Simulation summary

* Zr6CoZn (space group I4/mmm): r²SCAN volume-specific absorption cross-section σ_abs/V of a small sphere in H₂O (400–700 nm) 14 μm²/μm³, volume-specific absorption cross-section σ_abs/V of a small sphere in H₂O (700–1350 nm) 4.5 μm²/μm³
* Nb5W2 (space group I4/mmm): r²SCAN volume-specific absorption cross-section σ_abs/V of a small sphere in H₂O (400–700 nm) 12 μm²/μm³, volume-specific absorption cross-section σ_abs/V of a small sphere in H₂O (700–1350 nm) 4.4 μm²/μm³
* Sc2Rh12P7 (space group P-6): r²SCAN volume-specific absorption cross-section σ_abs/V of a small sphere in H₂O (400–700 nm) 12 μm²/μm³, volume-specific absorption cross-section σ_abs/V of a small sphere in H₂O (700–1350 nm) 5.1 μm²/μm³
* La2MgIr4As3 (space group P-4m2): r²SCAN volume-specific absorption cross-section σ_abs/V of a small sphere in H₂O (400–700 nm) 12 μm²/μm³, volume-specific absorption cross-section σ_abs/V of a small sphere in H₂O (700–1350 nm) 5.8 μm²/μm³
* RhAuZn2 (space group P4/mmm): r²SCAN volume-specific absorption cross-section σ_abs/V of a small sphere in H₂O (400–700 nm) 24 μm²/μm³, volume-specific absorption cross-section σ_abs/V of a small sphere in H₂O (700–1350 nm) 4.4 μm²/μm³
* YNiP (space group P-6m2): r²SCAN volume-specific absorption cross-section σ_abs/V of a small sphere in H₂O (400–700 nm) 23 μm²/μm³, volume-specific absorption cross-section σ_abs/V of a small sphere in H₂O (700–1350 nm) 6.1 μm²/μm³
* IrInGa2 (space group Cmcm): r²SCAN volume-specific absorption cross-section σ_abs/V of a small sphere in H₂O (400–700 nm) 13 μm²/μm³, volume-specific absorption cross-section σ_abs/V of a small sphere in H₂O (700–1350 nm) 4.7 μm²/μm³
* Zr2IrCu (space group P21/m): r²SCAN volume-specific absorption cross-section σ_abs/V of a small sphere in H₂O (400–700 nm) 14 μm²/μm³, volume-specific absorption cross-section σ_abs/V of a small sphere in H₂O (700–1350 nm) 5.1 μm²/μm³
* ThSn2 (space group Cmcm): r²SCAN volume-specific absorption cross-section σ_abs/V of a small sphere in H₂O (400–700 nm) 14 μm²/μm³, volume-specific absorption cross-section σ_abs/V of a small sphere in H₂O (700–1350 nm) 4.7 μm²/μm³
* Sc3IrCu2Al3 (space group P-62m): r²SCAN volume-specific absorption cross-section σ_abs/V of a small sphere in H₂O (400–700 nm) 20 μm²/μm³, volume-specific absorption cross-section σ_abs/V of a small sphere in H₂O (700–1350 nm) 7.9 μm²/μm³
* Sc4ZrIn (space group Pmmm): r²SCAN volume-specific absorption cross-section σ_abs/V of a small sphere in H₂O (400–700 nm) 19 μm²/μm³, volume-specific absorption cross-section σ_abs/V of a small sphere in H₂O (700–1350 nm) 5.3 μm²/μm³
* CaMgZn (space group P-62m): r²SCAN volume-specific absorption cross-section σ_abs/V of a small sphere in H₂O (400–700 nm) 22 μm²/μm³, volume-specific absorption cross-section σ_abs/V of a small sphere in H₂O (700–1350 nm) 4.4 μm²/μm³
* CuTi4N2S (space group P-6m2): r²SCAN volume-specific absorption cross-section σ_abs/V of a small sphere in H₂O (400–700 nm) 17 μm²/μm³, volume-specific absorption cross-section σ_abs/V of a small sphere in H₂O (700–1350 nm) 5.3 μm²/μm³
* MgHfZr (space group I4mm): r²SCAN volume-specific absorption cross-section σ_abs/V of a small sphere in H₂O (400–700 nm) 13 μm²/μm³, volume-specific absorption cross-section σ_abs/V of a small sphere in H₂O (700–1350 nm) 4.4 μm²/μm³
* Cs2Au3Tl (space group Pmma): r²SCAN volume-specific absorption cross-section σ_abs/V of a small sphere in H₂O (400–700 nm) 22 μm²/μm³, volume-specific absorption cross-section σ_abs/V of a small sphere in H₂O (700–1350 nm) 6.3 μm²/μm³
* Al (space group I4/mmm): r²SCAN volume-specific absorption cross-section σ_abs/V of a small sphere in H₂O (400–700 nm) 1.7 μm²/μm³, volume-specific absorption cross-section σ_abs/V of a small sphere in H₂O (700–1350 nm) 0.59 μm²/μm³
* MnPd2Ag (space group P4/mmm): r²SCAN volume-specific absorption cross-section σ_abs/V of a small sphere in H₂O (400–700 nm) 14 μm²/μm³, volume-specific absorption cross-section σ_abs/V of a small sphere in H₂O (700–1350 nm) 4.3 μm²/μm³
* Sr2Ir4GaSi3 (space group P-4m2): r²SCAN volume-specific absorption cross-section σ_abs/V of a small sphere in H₂O (400–700 nm) 18 μm²/μm³, volume-specific absorption cross-section σ_abs/V of a small sphere in H₂O (700–1350 nm) 5.7 μm²/μm³
* Ba2InIrO6 (space group Fm-3m): r²SCAN volume-specific absorption cross-section σ_abs/V of a small sphere in H₂O (400–700 nm) 8.8 μm²/μm³, volume-specific absorption cross-section σ_abs/V of a small sphere in H₂O (700–1350 nm) 0.21 μm²/μm³
* Y5Te4Se (space group I4/mmm): r2SCAN+rVV10 volume-specific absorption cross-section σ_abs/V of a small sphere in H₂O (400–700 nm) 25 μm²/μm³, volume-specific absorption cross-section σ_abs/V of a small sphere in H₂O (700–1350 nm) 12 μm²/μm³
* Pd7InGe2 (space group I4/mmm): r²SCAN volume-specific absorption cross-section σ_abs/V of a small sphere in H₂O (400–700 nm) 20 μm²/μm³, volume-specific absorption cross-section σ_abs/V of a small sphere in H₂O (700–1350 nm) 4.9 μm²/μm³
* ScB2C2 (space group Pbam): r²SCAN volume-specific absorption cross-section σ_abs/V of a small sphere in H₂O (400–700 nm) 19 μm²/μm³, volume-specific absorption cross-section σ_abs/V of a small sphere in H₂O (700–1350 nm) 14 μm²/μm³
* Ti2RuAl3 (space group P6_3/mmc): r²SCAN volume-specific absorption cross-section σ_abs/V of a small sphere in H₂O (400–700 nm) 16 μm²/μm³, volume-specific absorption cross-section σ_abs/V of a small sphere in H₂O (700–1350 nm) 3.8 μm²/μm³
* Ca2MgGa2 (space group C2/m): r²SCAN volume-specific absorption cross-section σ_abs/V of a small sphere in H₂O (400–700 nm) 24 μm²/μm³, volume-specific absorption cross-section σ_abs/V of a small sphere in H₂O (700–1350 nm) 6.1 μm²/μm³